DFT results

LAK on r2SCAN geometries run on amorphous In-Zn-O with In:Zn = 1:3, In atom (bonded to 5 O; 2.83 Å from the defect) at interstitial H (charge +1; as a hydroxyl; nearest metals Zn at 2.3 Å, In at 2.5 Å, In at 2.5 Å, In at 2.7 Å and In at 2.8 Å) (remark: such values missed their lab check, which had only other elements; a learned potential made the glass) finished: indium-115 quadrupolar coupling C_Q = 68 MHz
r2SCAN+rVV10 run on wurtzite Al0.86B0.14N(0001) film sandwiched between two W(111) electrodes under short-circuit boundary conditions, 8 cation planes thick, ordered alloy with zigzag chains of the rarer cation, bcc W strained to fit the film, abrupt single-domain model, planes counted from the interface that the polarization points away from (remark: not checked against measurements) finished: out-of-plane polar off-centering of cations relative to anions in cation plane 1 = 0.52 Å, out-of-plane polar off-centering of cations relative to anions in cation plane 2 = 0.55 Å, out-of-plane polar off-centering of cations relative to anions in cation plane 3 = 0.55 Å, out-of-plane polar off-centering of cations relative to anions in cation plane 4 = 0.55 Å, out-of-plane polar off-centering of cations relative to anions in cation plane 5 = 0.55 Å, out-of-plane polar off-centering of cations relative to anions in cation plane 6 = 0.55 Å
r2SCAN run on cubic SrTiO3 (Pm-3m) with Ta/(Ta+Ti) = 12.5% (2.1×10²¹ cm⁻³), periodic dopants in the neutral charge state, lattice vectors of the r2SCAN-relaxed undoped host (remark: the same calculation in HSE06 missed its lab check; forms that distort the whole host were lower) finished: change in the electron optical mass on including SOC (rigid bands of the undoped host filled with as many electrons) = 0.0 %
r2SCAN on HSE06 geometries run on alpha-quartz SiO2, S_O–Al_Si, charge 0, spin 1/2, about C1 symmetry, nucleus: O with 2 Si at 1.61 to 1.62 Å, 3.36 Å from the atom with the most spin finished: nuclear quadrupole coupling constant of ¹⁷O = -5.08 MHz, atomic spin population (Voronoi partitioning) = 0.013 electrons
ωB97M-V/C-PCM//B3LYP-D4 run on wet-etch scission of the Si-O bond in the silicon oxynitride cluster Si(NH2)2(OH)-OSiH3 by HF plus H3PO4, 3 extra explicit H2O, [preassociated etchant] = 1 M, associative mechanism (remark: this method missed its lab check) finished: Gibbs free energy of the reactant complex relative to the separated reactants at 25 °C = 6.1 kJ/mol, relative Gibbs energy of intermediate 1 (adduct, 25 °C, separated reactants = 0) = -43.5 kJ/mol, G_rel of the 2nd TS (H transfer, 25 °C, reference: reactants at infinite separation) = -37.9 kJ/mol, ΔG of the second intermediate vs. separated reactants (adduct, 25 °C) = -71.1 kJ/mol, Gibbs free energy of TS3 (Si-O bond formation) relative to the separated reactants at 25 °C = -29.0 kJ/mol, Gibbs energy ΔG at 25 °C of the third intermediate (an adduct) referenced to infinitely separated reactants = -58.0 kJ/mol
r2SCAN run on amorphous In-Ga-O with In:Ga = 1:2, Ga atom (bonded to 4 O; 3.59 Å from the defect) at an O vacancy (charge 0; the missing O was bonded to 2 In and 1 Ga; nearest metals In at 1.8 Å, Ga at 1.8 Å, In at 2.5 Å, Ga at 3.6 Å and Ga at 3.6 Å) (remark: not checked against measurements; a learned potential made the glass; with the core hole its sign may differ) finished: initial-state Ga 1s binding energy relative to the average for gallium in the defect-free film = 0.15 eV, initial-state Ga 1s core-level shift (CLS) from the same atom's binding energy in the pristine structure = 0.21 eV
LAK on r2SCAN geometries run on amorphous In-Zn-O with In:Zn = 1:1, O atom (bonded to 3 In and 1 Zn; 3.19 Å from the defect) at interstitial H (charge +1; as a hydroxyl; nearest metals In at 2.4 Å, Zn at 2.4 Å, In at 2.7 Å, Zn at 2.7 Å and In at 2.7 Å) (remark: such values missed their lab check; a learned potential made the glass) finished: ¹⁷O quadrupolar coupling constant C_Q = -2.79 MHz
r2SCAN+rVV10 run on a-Al2O3 with F at an areal density of 7.2 × 10¹⁴ cm⁻², etch step *AlF + *O + HF(g) + HF(g) → *AlF-F + *O-H + HF(g) (HF splitting its H-F bond over AlF and O, with a second HF as the proton's relay), at a site with one Al, initially bonded to F at 1.78 Å and to O at 1.80, 1.88, 1.88 and 1.88 Å, 1.11 nm² cell (remark: one patch of a glass that a learned potential made; one site of one small amorphous model; the surface is metastable, as it has a lower form) finished: vibrational zero-point correction to ΔE‡ with respect to the pre-reaction adsorption complex = -0.06 eV, zero-point correction to the barrier measured from the separated reactants = 0.06 eV, ΔE_ZPE (coadsorption of both molecules, before reaction) = 0.12 eV, ZPE contribution to the overall reaction energy (reactants and products both separated) = 0.10 eV
HSE06 on r2SCAN geometries run on a-InGaZnO (In:Ga:Zn = 3:1:1), O atom (bonded to 3 In and 1 Zn at 2.06 to 2.37 Å), non-defective cell, melt-quench realization 6 (remark: such values missed their lab check; a learned potential made the glass) finished: ¹⁷O quadrupolar coupling constant C_Q = 2.78 MHz
r2SCAN run on alpha-quartz GeO2 (P3121), F on O's site next to a vacancy of Ge, charge -1 finished: Bader partial charge q on one oxygen atom lying 4.7 Å from the defect center = -1.27 e, Bader partial charge q on one oxygen atom lying 4.8 Å from the defect center = -1.26 e, Bader partial charge q on one oxygen atom lying 6.1 Å from the defect center = -1.25 e
rev-vdW-DF2//r2SCAN+rVV10 run on Nb(110) with 7.3×10¹⁴ cm⁻² F adsorbed on the terrace, etch step *NbOF + *F → NbOF2(g) (the Nb is an adatom, and takes F from the terrace), surface unit cell of 1.23 nm² (remark: not checked against measurements; its electronic state is in doubt) finished: energy change of the surface reaction up to the adsorbed products, without desorption = 0.24 eV
harmonic transition-state theory on r2SCAN+rVV10//rev-vdW-DF2 run on reaction Si3H8* → SiH3SiH2* + SiH3* on Si-terminated tetragonal MoSi2(112) precovered with 8.1 Cl per nm², 1.24 nm² surface supercell (remark: the same calculation in rev-vdW-DF2 missed its lab check on clean surfaces' barriers; the surface itself rearranges; the layer has a lower arrangement that the search missed; the layer rearranges into a higher form than its reference, and a lower one may exist; may include a further rebuilding of the surface; DFT didn't follow the whole path) finished: lg(k_fwd/s⁻¹) at 200 °C = -19.2, lg(k_fwd/s⁻¹) at 300 °C = -13.8, lg(k_fwd/s⁻¹) at 400 °C = -10.0